formula	case	functional	remark	result
wurtzite-structure Al₀.₆₇Sc₀.₃₃N with 4.17% of its cation sites occupied by Lu	stress-free, Al₃₀Sc₁₆Lu₂N₄₈ SQS supercell, one configuration, monodomain	DFT-PBEsol	not checked against measurements	elastic constant C11 286 GPa; elastic constant C12 150 GPa; elastic constant C13 133 GPa; elastic constant C33 170 GPa; elastic constant C44 98 GPa
wurtzite-structure AlN with 8.33% of its cation sites occupied by B	(0001) film, biaxial strain ε = -2%, one Al₄₄B₄N₄₈ quasirandom cell, no domain walls	r2SCAN+rVV10	not checked against measurements	elastic constant C11 468 GPa; elastic constant C12 177 GPa; elastic constant C13 116 GPa; elastic constant C33 448 GPa; elastic constant C44 120 GPa
wurtzite-structure Ga₀.₇₅Sc₀.₂₅N with 16.7% of its cation sites occupied by Gd	stress-free, Ga₂₈Sc₁₂Gd₈N₄₈ SQS supercell, one configuration, monodomain	DFT-PBEsol	not checked against measurements	elastic constant C11 230 GPa; elastic constant C12 130 GPa; elastic constant C13 116 GPa; elastic constant C33 183 GPa; elastic constant C44 65 GPa
Al-doped polar orthorhombic Hf₀.₅Zr₀.₅O₂ (Pca2₁) with Al on 6.25% of cation sites and charge-compensating vacancies on 1.56% of O sites	film orientation (111), biaxial strain +2%, alloy model: one Hf₁₅Zr₁₅Al₂O₆₃ SQS, domain state: single, tensor axes: 1 = long axis, 3 = P direction from the fluorite reference	r2SCAN+rVV10	not checked against measurements	elastic constant C11 293 GPa; elastic constant C22 362 GPa; elastic constant C33 375 GPa; elastic constant C23 127 GPa; elastic constant C13 83 GPa; elastic constant C12 115 GPa
noncentrosymmetric orthorhombic Pca2₁ polymorph of Hf₀.₅Zr₀.₅O₂	zero external stress, one Hf₁₆Zr₁₆O₆₄ SQS supercell, one domain, index 1 for the long axis and 3 for the polar axis, pointing along P relative to fluorite	r2SCAN+rVV10	not checked against measurements	elastic constant C11 396 GPa; elastic constant C22 404 GPa; elastic constant C33 391 GPa; elastic constant C23 131 GPa; elastic constant C13 116 GPa; elastic constant C12 154 GPa
polar o-ZrO₂ co-doped on the cation sublattice with Y (6.25%) and Nb (6.25%)	film orientation (001), biaxial strain +2%, alloy model: one Zr₂₈Y₂Nb₂O₆₄ SQS, domain state: single, tensor axes: 1 = long axis, 3 = P direction from the fluorite reference	DFT-r2SCAN	not checked against measurements	elastic constant C11 154 GPa; elastic constant C22 330 GPa; elastic constant C33 333 GPa; elastic constant C23 95 GPa; elastic constant C13 36 GPa; elastic constant C12 28 GPa
polar Pca2₁ phase of HfO₂ doped with N on 9.38% of anion sites and compensated by vacancies on 4.69% of O sites	mechanically free, Hf₃₂O₅₅N₆ cell, monodomain, long axis as 1, polarization as 3, sign of P taken from the fluorite reference	DFT-r2SCAN	not checked against measurements	elastic constant C11 370 GPa; elastic constant C22 408 GPa; elastic constant C33 436 GPa; elastic constant C23 142 GPa; elastic constant C13 112 GPa; elastic constant C12 141 GPa
La-doped ferroelectric ZrO₂ (Pca21, 6.25% cation substitution, 1.56% of O sites vacant for charge compensation) with dopants filling adjacent (001) cation planes one after another	mechanically free, Zr₃₀La₂O₆₃ cell, monodomain, long axis as 1, polarization as 3, sign of P taken from the fluorite reference	DFT-HSE06	not checked against measurements	elastic constant C11 315 GPa; elastic constant C22 374 GPa; elastic constant C33 364 GPa; elastic constant C23 119 GPa; elastic constant C13 95 GPa; elastic constant C12 124 GPa
wurtzite GaN with Y on 25% of the cation sites	stress-free, one quasi-random Ga36Y12N48 cell, single domain	r2SCAN+rVV10	not checked against measurements	elastic constant C11 260 GPa; elastic constant C12 132 GPa; elastic constant C13 116 GPa; elastic constant C33 248 GPa; elastic constant C44 69 GPa
wurtzite-structure AlN containing 12.5 at.% calcium and 12.5 at.% zirconium relative to total cations	stress-free, Al₃₆Ca₆Zr₆N₄₈ SQS supercell, one configuration, monodomain	DFT-r2SCAN	not checked against measurements	elastic constant C11 295 GPa; elastic constant C12 136 GPa; elastic constant C13 115 GPa; elastic constant C33 241 GPa; elastic constant C44 92 GPa
polar o-HfO₂ co-doped on the cation sublattice with Lu (3.12%) and Nb (3.12%)	zero external stress, one Hf₃₀LuNbO₆₄ SQS supercell, one domain, index 1 for the long axis and 3 for the polar axis, pointing along P relative to fluorite	r2SCAN+rVV10	not checked against measurements	elastic constant C11 402 GPa; elastic constant C22 414 GPa; elastic constant C33 401 GPa; elastic constant C23 133 GPa; elastic constant C13 117 GPa; elastic constant C12 155 GPa
polar o-Hf₀.₅Zr₀.₅O₂ co-doped on the cation sublattice with Y (12.5%) and Nb (12.5%)	zero external stress, one Hf₁₂Zr₁₂Y₄Nb₄O₆₄ SQS supercell, one domain, index 1 for the long axis and 3 for the polar axis, pointing along P relative to fluorite	DFT-PBEsol	not checked against measurements	elastic constant C11 332 GPa; elastic constant C22 363 GPa; elastic constant C33 349 GPa; elastic constant C23 120 GPa; elastic constant C13 100 GPa; elastic constant C12 131 GPa
wurtzite Al0.83Sc0.17N with Lu on 16.7% of the cation sites	stress-free, one quasi-random Al32Sc8Lu8N48 cell, single domain	r2SCAN+rVV10	not checked against measurements	elastic constant C11 294 GPa; elastic constant C12 146 GPa; elastic constant C13 130 GPa; elastic constant C33 223 GPa; elastic constant C44 96 GPa
polar orthorhombic (Pca21) Hf₀.₅Zr₀.₅O₂ with Ge on 6.25% of the cation sites	film orientation (001), biaxial strain -3%, alloy model: one Hf₁₅Zr₁₅Ge₂O₆₄ SQS, domain state: single, tensor axes: 1 = long axis, 3 = P direction from the fluorite reference	DFT-r2SCAN	not checked against measurements	elastic constant C11 450 GPa; elastic constant C22 384 GPa; elastic constant C33 391 GPa; elastic constant C23 157 GPa; elastic constant C13 134 GPa; elastic constant C12 203 GPa
Al,Si-codoped polar orthorhombic (Pca2_1) HfO₂ with Al on 6.25% and Si on 3.12% of the cation sites and compensating vacancies on 1.56% of the O sites	zero external stress, one Hf₂₉Al₂SiO₆₃ SQS supercell, one domain, index 1 for the long axis and 3 for the polar axis, pointing along P relative to fluorite	r2SCAN+rVV10	not checked against measurements	elastic constant C11 308 GPa; elastic constant C22 401 GPa; elastic constant C33 412 GPa; elastic constant C23 140 GPa; elastic constant C13 94 GPa; elastic constant C12 124 GPa
wurtzite AlN with Y on 8.33% of the cation sites	(0001) film at 0% biaxial strain, one quasi-random Al44Y4N48 cell, single domain	DFT-r2SCAN	not checked against measurements	elastic constant C11 357 GPa; elastic constant C12 139 GPa; elastic constant C13 113 GPa; elastic constant C33 328 GPa; elastic constant C44 110 GPa
wurtzite AlN doped with Sc (16.7% of all cation sites), with the dopants restricted to alternating c-planes	Al₄₀Sc₈N₄₈ supercell, zero stress, monodomain	DFT (LDA)	-	elastic constant C11 346 GPa; elastic constant C12 147 GPa; elastic constant C13 129 GPa; elastic constant C33 284 GPa; elastic constant C44 102 GPa
wurtzite-structure GaN with 16.7% of its cation sites occupied by In	(0001) film, biaxial strain ε = -1%, one Ga₄₀In₈N₄₈ quasirandom cell, no domain walls	DFT-PBEsol	not checked against measurements	elastic constant C11 328 GPa; elastic constant C12 137 GPa; elastic constant C13 98 GPa; elastic constant C33 364 GPa; elastic constant C44 80 GPa
Sc-doped polar orthorhombic HfO₂ (Pca2₁) with Sc on 12.5% of cation sites and charge-compensating vacancies on 3.12% of O sites	film orientation (001), biaxial strain -2%, alloy model: one Hf₂₈Sc₄O₆₂ SQS, domain state: single, tensor axes: 1 = long axis, 3 = P direction from the fluorite reference	DFT-PBEsol	not checked against measurements	elastic constant C11 415 GPa; elastic constant C22 397 GPa; elastic constant C33 411 GPa; elastic constant C23 149 GPa; elastic constant C13 136 GPa; elastic constant C12 189 GPa
ferroelectric orthorhombic (Pca2_1) Hf₀.₂₅Zr₀.₇₅O₂ with 6.25% uncompensated oxygen vacancies (per O site)	zero external stress, one Zr₂₄Hf₈O₆₀ SQS supercell, one domain, index 1 for the long axis and 3 for the polar axis, pointing along P relative to fluorite	DFT (LDA)	not checked against measurements	elastic constant C11 382 GPa; elastic constant C22 361 GPa; elastic constant C33 307 GPa; elastic constant C23 121 GPa; elastic constant C13 123 GPa; elastic constant C12 166 GPa
wurtzite Al0.75Sc0.25N with Zn on 4.17% of the cation sites and Zr on 4.17% of the cation sites	stress-free, one quasi-random Al32Sc12Zr2Zn2N48 cell, single domain	DFT-PBEsol	not checked against measurements	elastic constant C11 296 GPa; elastic constant C12 145 GPa; elastic constant C13 130 GPa; elastic constant C33 205 GPa; elastic constant C44 91 GPa
wurtzite-structure AlN containing 25 at.% magnesium and 12.5 at.% tantalum relative to total cations	(0001) film, biaxial strain ε = +3%, one Al₃₀Mg₁₂Ta₆N₄₈ quasirandom cell, no domain walls	DFT (LDA)	not checked against measurements	elastic constant C11 277 GPa; elastic constant C12 120 GPa; elastic constant C13 127 GPa; elastic constant C33 90 GPa; elastic constant C44 111 GPa
polar o-Hf₀.₅Zr₀.₅O₂ co-doped on the cation sublattice with Sc (12.5%) and Nb (12.5%)	zero external stress, one Hf₁₂Zr₁₂Sc₄Nb₄O₆₄ SQS supercell, one domain, index 1 for the long axis and 3 for the polar axis, pointing along P relative to fluorite	DFT (LDA)	not checked against measurements	elastic constant C11 396 GPa; elastic constant C22 393 GPa; elastic constant C33 376 GPa; elastic constant C23 131 GPa; elastic constant C13 120 GPa; elastic constant C12 158 GPa
wurtzite-structure GaN containing 8.33 at.% magnesium and 8.33 at.% silicon relative to total cations	(0001) film, biaxial strain ε = 0%, one Ga₄₀Mg₄Si₄N₄₈ quasirandom cell, no domain walls	DFT-r2SCAN	not checked against measurements	elastic constant C11 350 GPa; elastic constant C12 128 GPa; elastic constant C13 95 GPa; elastic constant C33 376 GPa; elastic constant C44 95 GPa
wurtzite AlN with In on 8.33% of the cation sites	(0001) film at -1% biaxial strain, one quasi-random Al44In4N48 cell, single domain	DFT-PBEsol	not checked against measurements	elastic constant C11 375 GPa; elastic constant C12 146 GPa; elastic constant C13 107 GPa; elastic constant C33 372 GPa; elastic constant C44 99 GPa
polar orthorhombic (Pca21) ZrO2 with Y on 6.25% of the cation sites, Gd on 6.25% of the cation sites and compensating vacancies on 3.12% of the O sites	stress-free, one quasi-random Zr28Y2Gd2O62 cell, single domain, axis 1 the long one and 3 along the polarization as counted from fluorite	DFT-PBEsol	not checked against measurements; a more distorted form of the stress-free polar phase is lower	elastic constant C11 324 GPa; elastic constant C22 349 GPa; elastic constant C33 363 GPa; elastic constant C23 131 GPa; elastic constant C13 118 GPa; elastic constant C12 139 GPa
wurtzite ZnO with Ca on 8.33% of the cation sites	(0001) film at +3% biaxial strain, one quasi-random Zn44Ca4O48 cell, single domain	DFT-PBEsol	not checked against measurements	elastic constant C11 183 GPa; elastic constant C12 105 GPa; elastic constant C13 95 GPa; elastic constant C33 136 GPa; elastic constant C44 42 GPa
wurtzite-structure GaN containing 12.5 at.% zinc and 12.5 at.% titanium relative to total cations	stress-free, Ga₃₆Zn₆Ti₆N₄₈ SQS supercell, one configuration, monodomain	DFT-r2SCAN	not checked against measurements	elastic constant C11 322 GPa; elastic constant C12 135 GPa; elastic constant C13 107 GPa; elastic constant C33 329 GPa; elastic constant C44 84 GPa
wurtzite-structure AlN containing 25 at.% magnesium and 25 at.% zirconium relative to total cations	stress-free, Al₂₄Mg₁₂Zr₁₂N₄₈ SQS supercell, one configuration, monodomain	DFT-HSE06	not checked against measurements	elastic constant C11 270 GPa; elastic constant C12 137 GPa; elastic constant C13 126 GPa; elastic constant C33 159 GPa; elastic constant C44 98 GPa
Al,Ge-codoped polar orthorhombic (Pca2_1) ZrO₂ with Al on 12.5% and Ge on 6.25% of the cation sites and compensating vacancies on 3.12% of the O sites	zero external stress, one Zr₂₆Al₄Ge₂O₆₂ SQS supercell, one domain, index 1 for the long axis and 3 for the polar axis, pointing along P relative to fluorite	DFT (LDA)	not checked against measurements; the polar phase is strongly distorted	elastic constant C11 256 GPa; elastic constant C22 351 GPa; elastic constant C33 330 GPa; elastic constant C23 128 GPa; elastic constant C13 89 GPa; elastic constant C12 116 GPa
polar o-ZrO₂ co-doped on the cation sublattice with Y (12.5%) and Mo (6.25%)	zero external stress, one Zr₂₆Y₄Mo₂O₆₄ SQS supercell, one domain, index 1 for the long axis and 3 for the polar axis, pointing along P relative to fluorite	DFT-r2SCAN	not checked against measurements	elastic constant C11 267 GPa; elastic constant C22 337 GPa; elastic constant C33 342 GPa; elastic constant C23 108 GPa; elastic constant C13 75 GPa; elastic constant C12 98 GPa
wurtzite-structure Al₀.₇₅Sc₀.₂₅N containing 2.08 at.% zinc and 2.08 at.% hafnium relative to total cations	stress-free, Al₃₄Sc₁₂HfZnN₄₈ SQS supercell, one configuration, monodomain	DFT-HSE06	not checked against measurements	elastic constant C11 325 GPa; elastic constant C12 147 GPa; elastic constant C13 130 GPa; elastic constant C33 243 GPa; elastic constant C44 104 GPa